Calculated properties

According to TASK, missing In atom with 3 H atoms added, near the boundary of amorphous HfO₂ on amorphous In₂O₃ (3.0 angstroms inside the In₂O₃ (amorphous) from interface 1) (remark: one site in one model; one charge is only metastable; the glass itself may hold the carrier; includes a wider rearrangement of the stack; the same calculation in HSE06 missed its lab check) has a +4/+3 CTL referenced to the VBM of amorphous In₂O₃ of -0.34 eV.